DFT results

* CoF6Li2Mg in R3, No. 146: CAM-B3LYP Hill shear modulus 42.08 GPa, E_VRH 107.9 GPa, elastic stiffness coefficient c11 142.8 GPa, elastic stiffness coefficient c12 55.96 GPa, elastic stiffness coefficient c13 52.45 GPa, elastic stiffness coefficient c33 134.7 GPa